Simulation summary

[GGA-PBEsol] hydroxylated wurtzite ZnO(10-10), with 3.0 terminal OH, 3.0 bridging OH and 3.0 H2O per nm², band of the Zn-O stretch of OH2 bonded to Zn (mixed with the antisymmetric Zn-O stretch of OH bonded to three Zn; 4 modes per cell), 1.3 nm² cell (remark: not checked against measurements; rough, from few k-points): total in-plane IR intensity per cell (both components added) = 170 km/mol
[GGA-PBEsol] pristine m-HfO2(-111) surface, band of the Si-Cl stretch of Cl bonded to Hf and Si (mixed with the symmetric Si-Cl stretch of Cl bonded to Si; skeletal bend at Si bonded to three Cl and O; one mode per cell) at the reacting site after the step SiCl4 → SiCl3* + Cl*, 1.3 nm² cell (remark: not checked against measurements; the product may have lower forms; rough, from few k-points): total in-plane IR intensity per cell (both components added) = 41 km/mol
[r2SCAN+rVV10] amorphous SiO2 with a surface OH density of 4.1 nm⁻², band of the Mo-Cl stretch of Cl bonded to Mo (one mode per cell) at the reacting site before the step O-H* + (O)2MoCl3* → (O)3MoCl2* + HCl (earlier: MoCl5 binds at O-H and loses Cl as HCl, then the grafted group loses Cl as HCl to another O-H), 1.5 nm² cell (remark: not checked against measurements; one small patch, and a learned potential made the glass; noisy force constants; less sure, as it couples to atoms that were held): IR intensity per cell from the dynamic dipole normal to the surface = 43 km/mol
[r2SCAN+rVV10] clean, 2×1-reconstructed (001) face of silicon, band of the symmetric B-H stretch of BH2 bonded to C and Si (one mode per cell) at the reacting site after the step BH3(g) → BH2* + H* (at the two atoms of one dimer (bare Si and bare C)), 2.4 nm² cell (remark: not checked against measurements; the product may have lower forms): IR intensity per cell from the dynamic dipole normal to the surface = 26 km/mol
[GGA-PBEsol] hydroxylated α-Al2O3(0001) surface with 15.3 bridging OH groups per nm², band of the O-H stretch of weakly hydrogen-bonded OH bonded to two Al (the lower in wavenumber of 2 such; one mode per cell) at the reacting site before the step O-H* + O-SiMe2(NMe2)* → (O)2SiMe2* + HNMe2 (earlier: SiMe2(NMe2)2 binds at O-H and loses NMe2 as HNMe2), 1.4 nm² cell (remark: not checked against measurements; rough, from few k-points): total in-plane IR intensity per cell (both components added) = 33 km/mol
[GGA-PBEsol] otherwise H-saturated 2×1 Si0.5Ge0.5(001) surface, band of the rock of SiH3 bonded to Si (mixed with the motion of the slab's own bonds; 4 modes per cell) at the reacting site after the step Si2H6(g) → SiH3* + SiH3* (at the two atoms of one dimer (bare Si and bare Si)), 2.5 nm² cell (remark: not checked against measurements; the product may have lower forms): IR intensity per cell from the dynamic dipole normal to the surface = 0.8 km/mol
[GGA-PBEsol] mixed adlayer of H2S, SH and H on sphalerite-structure ZnS(110), formed by adsorbing one molecule per top-layer Zn and dissociating a third of the molecules, band of the bend of SH bonded to three Zn (the higher in wavenumber of 2 such; one mode per cell) at the reacting site before the step S-H* + HfCl4 → S-HfCl3* + HCl, 1.2 nm² cell (remark: not checked against measurements): IR intensity per cell from the dynamic dipole normal to the surface = 0.9 km/mol
[rev-vdW-DF2] Ir(111), with a quarter layer of O in fcc hollows (2×2), band of the C-H stretch of CH bonded to two C and Ru (the lower in wavenumber of 2 such; one mode per cell) at the reacting site after the step RuCp2 → C10H9Ru* + H* (RuCp2 dissociates at a C-H bond of a ring), 1.0 nm² cell (remark: not checked against measurements; the product may have lower forms): IR intensity per cell from the dynamic dipole normal to the surface = 0.1 km/mol
[r2SCAN+rVV10] clean (111) surface of rhodium, band of the skeletal bend at CH bonded to two C and Rh (the 2nd highest in wavenumber of 3 such; 2 modes per cell) at the reacting site after the step RuCp2 → Ru(C5H5)* + C5H5*, 1.0 nm² cell (remark: not checked against measurements; the product may have lower forms): IR intensity per cell from the dynamic dipole normal to the surface = 0.0 km/mol
[GGA-PBEsol] amorphous InGaZnO4 with a surface OH density of 6.9 nm⁻², band of the Sn-O stretch of O bonded to Ga, In and Sn (mixed with the In-O stretch of O bonded to Ga, In and Sn; Ga-O stretch of O bonded to Ga, In and Sn; one mode per cell) at the reacting site after the step O-SnMe3* + H2O → O-SnMe2(OH)* + CH4 (earlier: SnMe4 binds at O-H and loses Me as CH4), 1.2 nm² cell (remark: not checked against measurements; one small patch, and a learned potential made the glass; another conformer than in r2SCAN+rVV10; the product may have lower forms): IR intensity per cell from the dynamic dipole normal to the surface = 3.5 km/mol
[GGA-PBEsol] β-Si3N4(0001) with 6.0 NH2 and 6.0 NH per nm², band of the C-C stretch of CH3 bonded to C (mixed with the skeletal bend at C bonded to three C and Hf; one mode per cell) at the reacting site after the step N-H* + Hf(MeCp)2Me(OMe) → N-Hf(MeCp)2(OMe)* + CH4, 1.5 nm² cell (remark: not checked against measurements; the product may have lower forms; rough, from few k-points): total in-plane IR intensity per cell (both components added) = 29 km/mol
[rev-vdW-DF2] fully passivated Ge(100)-2×1 with one SH on each dimer atom along one side of the row and one H on each along the other, band of the Ge-S stretch of SH bonded to Ge (3 modes per cell) at the reacting site before the step S-H* + Hf(NMe2)4 → S-Hf(NMe2)3* + HNMe2, 1.3 nm² cell (remark: not checked against measurements): IR intensity per cell from the dynamic dipole normal to the surface = 14 km/mol